Task: estimate the PBEsol result for Na6AsPS4Se4 (P1).
Answer: unit-cell edge length a 7.091 Å, b 7.121 Å, lattice constant c 7.158 Å, mass density 3.163 g/cc, mean nearest-neighbour distance 2.448 Å and shortest S–neighbor distance in the first coordination shell 2.055 Å